Calculated properties

At the GGA-PBE level, a Pb atom occupying a Bi lattice site (PbBi) in a sheet of BiSbSTe2 (1 out of 4) shows a work function of 5.3 eV.
At the GGA-PBE level, a PtGe2(100) slab (space group Pnnm) (t_film = 5.8 Å) shows a work function of 4.5 eV.